Computed values

InP (space group F-43m), P knock-on, individual trajectory, 144-atom cell, T = 0 K, struck atom bound to 4 In atoms and given 10.9 eV of kinetic energy, directed about 3° from [100] and 52° from the direction of a bonding partner, In atom 4.5 Å forward along the recoil axis at a lateral offset of 1.9 Å | r2SCAN molecular dynamics | PKA displacement at t = 437.37 fs 5.12 angstrom | PKA displacement at t = 651.29 fs 5.37 angstrom
BN (space group F-43m), recoiling N atom, bonded to 4 B, 184-atom cell at 0 K, kicked along [1 0.08 0.09], 55° from pointing at a bonded neighbour, on a line that passes 0.5 Å from the N atom 3.6 Å ahead, one trajectory after a recoil of 29.7 eV | r2SCAN molecular dynamics | PKA displacement at t = 2.78 fs 0.55 angstrom | PKA displacement at t = 3.92 fs 0.75 angstrom | PKA displacement at t = 5.13 fs 0.95 angstrom | PKA displacement at t = 7.83 fs 1.32 angstrom | PKA displacement at t = 12.08 fs 1.78 angstrom | PKA displacement at t = 17.92 fs 2.14 angstrom
HfO2, Hf knock-on, monoclinic P2_1/c baddeleyite structure with a < b < c and β = 99°, CN = 7 (O), 192-atom cell, 0 K, knock-on about 3° from the direction straight away from one bonded neighbour, 16° off aiming at a bonded neighbour, 68° to [001], line of flight 0.6 Å from the O atom 2.1 Å in front, one MD trajectory after a 61.6 eV recoil | r2SCAN molecular dynamics | PKA displacement at t = 1041.82 fs 4.67 angstrom | PKA displacement at t = 1563.05 fs 4.57 angstrom
AlAs (space group F-43m), recoiling As atom, bonded to 4 Al, 144-atom cell at 0 K, kicked along [1 0.08 0.09], 55° from pointing at a bonded neighbour, on a line that passes 1.5 Å from the Al atom 4.5 Å ahead, one trajectory after a recoil of 14.3 eV | r2SCAN molecular dynamics | PKA displacement at t = 6.74 fs 0.41 angstrom | PKA displacement at t = 8.65 fs 0.52 angstrom | PKA displacement at t = 12.59 fs 0.74 angstrom | PKA displacement at t = 18.9 fs 1.07 angstrom | PKA displacement at t = 28.21 fs 1.51 angstrom | PKA displacement at t = 41.62 fs 2.07 angstrom
WSe2, W knock-on, 2H polytype, 6-fold Se-coordinated, 150-atom supercell at 0 K, r2SCAN+rVV10 lattice constants, recoil ~3° off a bond axis, pointing away from that neighbour, 42° from the nearest bond direction, 47° from the c axis, impact parameter 1.4 Å to the Se atom 3.9 Å ahead, single trajectory at a 24.8 eV recoil | r2SCAN molecular dynamics | PKA displacement at t = 96.32 fs 2.65 angstrom | PKA displacement at t = 143.34 fs 3.03 angstrom | PKA displacement at t = 210.89 fs 3.33 angstrom | PKA displacement at t = 320.12 fs 3.50 angstrom | PKA displacement at t = 473.75 fs 3.45 angstrom | PKA displacement at t = 706.25 fs 3.14 angstrom
AlSb (space group F-43m), Sb knock-on, single 17.2 eV recoil along [-0.2 -1 -0.57] in a 144-atom cell at 0 K, 4-fold Al coordination, launched 29° from the vector to a bonded neighbour, initial line of flight passing 1.3 Å from the Al atom 2.3 Å ahead | r2SCAN molecular dynamics | PKA displacement at t = 859.94 fs 1.02 angstrom | PKA displacement at t = 1293.34 fs 0.38 angstrom
ordered In0.5Ga0.5As, Ga knock-on, CuAu-type ordered zincblende, As_4 first-neighbour shell, 144 atoms, T = 0 K, direction [-0.41 -1 -0.02] at 41° to the closest bond, passing 1.3 Å from the As atom 4.7 Å ahead, one MD run with a 24.8 eV recoil | r2SCAN molecular dynamics | PKA displacement at t = 58.98 fs 3.46 angstrom | PKA displacement at t = 88.17 fs 3.50 angstrom | PKA displacement at t = 131.69 fs 3.59 angstrom | PKA displacement at t = 199.23 fs 3.58 angstrom | PKA displacement at t = 292.18 fs 3.76 angstrom | PKA displacement at t = 438.83 fs 4.09 angstrom
MoS2, Mo knock-on, 2H form, one trajectory with 42.8 eV transferred to an atom bound to 6 sulfur atoms, supercell of 150 atoms at 0 K on the r2SCAN+rVV10 lattice, initial momentum approx. 3° off [-1010] and 38° off the direction toward a bonded neighbour, its line passing 1.5 Å from the S site 1.9 Å further on | r2SCAN molecular dynamics | PKA displacement at t = 765.1 fs 3.06 angstrom | PKA displacement at t = 1147.15 fs 3.38 angstrom
Si2N2O, recoiling Si atom, sinoite structure, axes c < b < a, bonded to 3 N and 1 O, 200-atom cell at 0 K, kicked along [0.15 0.22 -1], 48° from pointing at a bonded neighbour, on a line that passes 0.8 Å from the N atom 3.1 Å ahead, one trajectory after a recoil of 61.6 eV | r2SCAN molecular dynamics | PKA displacement at t = 413.06 fs 0.36 angstrom | PKA displacement at t = 620.26 fs 0.19 angstrom